DFT results

r2SCAN+rVV10 run on ZrS3 (P2_1/m), zinc at the zirconium position, site fraction 1/8 finished: ΔE_sub = 6.10 eV
r2SCAN+D3(BJ)-ATM run on Ti3SnO8 (P2), N substituting for O (site 2 of 4), 1 in 32 (remark: doubtful: it includes the strain energy of another functional's geometry) finished: ΔE_sub = 5.08 eV
r2SCAN+SOC run on L12 NbIr3, magnesium at the iridium position, site fraction 1/24 (remark: doubtful: it includes the strain energy of another functional's geometry) finished: ΔE_sub = 1.19 eV
r2SCAN+rVV10 run on AgAlSe2 (P4_2/m), cadmium at the aluminum position, site fraction 1/8 finished: ΔE_sub = 2.25 eV
DFT (LDA) run on In2BiSe4 (Imma), Ge substituting for In (6-fold site), 1 in 8 (remark: doubtful: it includes the strain energy of another functional's geometry) finished: ΔE_sub = 0.61 eV
hybrid DFT (HSE06) run on HfZrAsP (P-6m2), sulfur at the phosphorus position, site fraction 1/8 finished: ΔE_sub = 0.02 eV
DFT (r2SCAN) run on CdZn3S3Se (Pma2), copper at the cadmium position, site fraction 1/4 finished: ΔE_sub = 1.50 eV
DFT (r2SCAN) run on GdNbO4 (C2/c), F substituting for O (3-fold site), 1 in 16 (remark: doubtful: it includes the strain energy of another functional's geometry) finished: ΔE_sub = 0.52 eV
hybrid DFT (HSE06) run on Sc2RuAgC (P4/mmm), silicon at the carbon position, site fraction 1/6 finished: ΔE_sub = 2.67 eV
hybrid DFT (HSE06) run on aluminate sodalite Cd4Al6O12Te, mercury at the aluminum position, site fraction 1/12 (remark: doubtful: it includes the strain energy of another functional's geometry) finished: ΔE_sub = 10.05 eV
hybrid DFT (HSE06) run on stannite Cu2HgSiTe4, bismuth at the mercury position, site fraction 1/5 (remark: doubtful) finished: ΔE_sub = 1.34 eV
PET-MAD-S 1.6+D3(BJ) (machine-learned potential) run on Ru3Sn7 (Im-3m), aluminum at the tin position (7-fold site), site fraction 1/28 finished: ΔE_sub = -0.02 eV